First-principles data

Ti2Ge3Si (Pmma), dilute Cd solute by r²SCAN -> enthalpy of dissolution per Cd atom 0.43 eV, heat of solution of cadmium at its solubility limit 0.43 eV, misfit volume of Cd 6.8 Å³